C6H6N2O2Te [P-1] by r²SCAN+D4+SOC -> electron band mass 2.19 m_e
Cs3TlF4 [R3m] by DFT (r2SCAN) -> electron band mass 0.66 m_e
LiAgIn2Se4 [I-4], +2% isotropic strain within the (100) plane by DFT (LDA) -> electron band mass 0.10 m_e
wurtzite CdS [P63mc], +0.5% [1-100] uniaxial strain by DFT (PBEsol) -> electron band mass 0.12 m_e [measured: unstrained CdS (wurtzite, P63mc): electron mass = 0.21 m_e (300 K)]
Rb2TaNbO6 [Imm2], +3.38% [010]/[100] shear strain by WC -> electron band mass 0.56 m_e
N [C2/c], at 4 GPa by r²SCAN+D3(BJ) -> electron band mass 1.35 m_e
C6H6O7 [P212121], under 2 GPa pressure by HSE06+D3(BJ) (remark: doubtful) -> electron band mass 4.32 m_e
KBa2BiO5 [Immm], -1.5% isotropic strain within the (010) plane by DFT (r2SCAN) -> electron band mass 0.76 m_e
Ga2SiGeO6 [P31m], at 9 GPa by hybrid DFT (HSE06) -> electron band mass 0.36 m_e
C5H5BrClN [Pca21], under 0.5 GPa pressure by DFT (LDA) -> electron band mass 3.03 m_e
Sr2SnO4 [P21/c], -0.8% [010] uniaxial strain by DFT (r2SCAN) -> electron band mass 0.41 m_e
Ga2S2Te [I41md], +0.5% [100] uniaxial strain by LAK (remark: doubtful: the cell may not be fully relaxed) -> electron band mass 0.44 m_e
TaS2H [R3m] by rVV10 (remark: doubtful) -> electron band mass 0.69 m_e
vacancy-ordered double perovskite Rb2SeBr6 [Fm-3m], ε = +2.4% along [111], all other strain components zero by DFT (PBEsol) (remark: doubtful) -> electron band mass 0.35 m_e
KYS2 [P63/mmc] by DFT (PBEsol) -> electron band mass 0.57 m_e
Pb2HfZrO6 [Fm-3m], same cell size and shape as Pb2HfTiO6 by MS1 -> electron band mass 0.26 m_e
GaAlBP3 [Imm2] by PBEsol+D3(BJ) -> electron band mass 0.34 m_e
HgBe2Te3 [Imm2] by DFT (PBEsol) (remark: doubtful) -> electron band mass 0.43 m_e
C3NH5Cl, 2D form by hybrid DFT (HSE06) (remark: doubtful: two programs disagree under PBEsol) -> electron band mass 5.62 m_e
brownmillerite Ba2In2O5, ε = +2% along [010], all other strain components zero by DFT (r2SCAN) -> electron band mass 0.27 m_e
Mo3WO12 [Cm], +3% biaxial strain in the (001) plane by rev-vdW-DF2 (remark: doubtful) -> electron band mass 1.27 m_e
Ba2Bi2O7 [C2/m] by DFT (r2SCAN) -> electron band mass 0.62 m_e
Na2BaSrB2O6 [Cm], +2% isotropic strain within the (100) plane by DFT (PBEsol) -> electron band mass 0.50 m_e
GeFBr [C2/m] by r²SCAN+rVV10 (remark: doubtful) -> electron band mass 0.57 m_e
PAt3 [R-3], +1.5% biaxial strain in the (0001) plane by HSE06+D3(BJ) (remark: doubtful) -> electron band mass 0.36 m_e
C2H8N4O3 [P21/c] by TASK (remark: doubtful) -> electron band mass 3.99 m_e
Cs2PbF2Br4 [I4/mmm] by hybrid DFT (HSE06) -> electron band mass 0.60 m_e
InAl2Sb3 [Imm2], +0.75% [010]/[100] shear strain by DFT (PBEsol) -> electron band mass 0.05 m_e
Cu2InAlO4 [P2/m] by DFT (r2SCAN) -> electron band mass 0.57 m_e
RbTe [P-62m], under 1 GPa pressure by GLLB-SC -> electron band mass 0.24 m_e
MgSb2O6 [P-31m] by DFT (r2SCAN) -> electron band mass 0.33 m_e
KSnAs [P63mc], +1% biaxial strain in the (10-10) plane by DFT (r2SCAN) -> electron band mass 0.11 m_e